Computed values

1. ordered MoSe0.75Te1.25 (No. 8), neutral missing Mo atom (site 4 of 4), 24-atom cell, from the pure elements: r2SCAN (remark: doubtful: it includes the strain energy of another functional's geometry) formation energy 4.15 eV